Calculated properties

monteponite (cadmium(II) oxide), (001) surface, 7.2 Å film; PBE; work function φ: 5.03 eV